Computed values

Within DFT (r2SCAN), an O atom (bonded to 2 In, 1 Ga and 1 Zn; 3.64 Å from the defect) at interstitial H (charge -1; as a hydroxyl; nearest metals Zn at 2.5 Å, Zn at 2.6 Å, In at 2.6 Å, In at 2.8 Å and Ga at 2.9 Å) in non-crystalline InGaZnO4 (remark: such values missed their lab check; a learned potential made the glass; metals trap two of the electrons, and in HSE06 such forms are almost never as stable as charge +1; includes a lasting rearrangement of the glass) is found to have an electric quadrupole coupling constant C_Q of the O-17 nucleus of -3.18 MHz and an asymmetry parameter η of the electric field gradient tensor of 0.39.

An In atom (bonded to 6 O at 2.17 to 2.30 Å) in amorphous indium-gallium oxide (1:1 In:Ga) (defect-free, melt-quenched sample 2) was studied in r2SCAN with semicore states (remark: such values missed their lab check, which had only other elements; a learned potential made the glass), where its C_Q(¹¹⁵In) equals 215 MHz.

An O atom (bonded to 4 In at 2.10 to 2.23 Å) in amorphous 4:1:1 indium-gallium-zinc oxide (defect-free, melt-quenched sample 2) was studied in HSE06 on r2SCAN geometries (remark: such values missed their lab check; a learned potential made the glass; the sign means little, as η is near 1), where its electric quadrupole coupling constant C_Q of the O-17 nucleus equals 2.73 MHz.

Within r2SCAN+rVV10//rev-vdW-DF2, Al(CH3CH(CH2)CH3)2(CH3O) adsorbed on Al-terminated Al3Ta(110) (remark: the same calculation in rev-vdW-DF2 missed its lab check on binding energies; a bond is so stretched that an adsorbate may be little more than its pieces; some starts fell apart, so it may be short-lived) is found to have an adsorption free energy in the harmonic approximation at 200 °C and 10 Pa of -1.05 eV, an adsorption free energy in the harmonic approximation at 300 °C and 10 Pa of -0.74 eV and an adsorption free energy in the harmonic approximation at 400 °C and 10 Pa of -0.44 eV.

The reaction Cl* + H* → HCl(g) (recombinative desorption) with one atom from each of two neighbouring top atoms that aren't dimerised (GeH-Cl and GeH-H) on otherwise H-covered Si(001)-2×1, with its top three layers of Ge (cell cross-section 2.36 nm² parallel to the surface) was studied in transition-state theory on r2SCAN+rVV10 (remark: this method missed its lab check on barriers; a lower path may exist), where its lg(k/s⁻¹) at 400 °C equals -0.3, its lg(k/s⁻¹) at 600 °C equals 2.8, its lg(k/s⁻¹) at 800 °C equals 4.8 and its lg(k/s⁻¹) at 1000 °C equals 6.2.

conversion of the ring species cyclo[CH(O)CHCHCHCHCH]* to cyclo[CCHCH(O)CHCHCH]* with release of H* onto Ru(10-15) was studied in rev-vdW-DF2, where its transition-state C–H bond length for the bond being broken equals 1.53 Å, its modulus of the imaginary harmonic frequency of the transition structure on a rigid slab equals 809 cm-1, its q_ads(TS), net Bader charge equals -1.12 e and its zero-point vibrational energy correction to the forward reaction barrier equals -0.20 eV.

Within r2SCAN+rVV10, the reaction O-GaMe2* + NH2 → O-GaMe(CH2)* + NH3 (hydrogen abstraction by a radical; following O-H* + GaMe3 → O-GaMe2* + CH4; the grafted Ga is bonded to one O and one OH of the surface) on low-cristobalite SiO2(101) carrying 4.9 single (Q³) SiOH groups per 100 Å² (calculated in a cell of 1.63 square nanometers) is found to have a TS bond length of the new N-H bond of 1.32 Å, a TS bond length of the scissile C-H bond of 1.28 Å and a lower bound on the imaginary barrier frequency ω‡ of 1338 cm-1.

Within r2SCAN+rVV10, a 4-layer stack of H-MoTe2 in AbA CaC AbA BaB stacking (site order: bottom to top, uppercase = anion) (remark: not checked against measurements) is found to have an energy of the valence band top at the Gamma point measured from the vacuum level above of -5.011 eV, a VBM weight on layer 1 from the bottom of 5 %, a VBM weight on layer 2 from the bottom of 26 %, a VBM weight on layer 3 from the bottom of 51 %, a VBM weight on layer 4 from the bottom of 19 % and a CBM at 0.60 of Γ→K vs. vacuum (top surface) of -3.998 eV.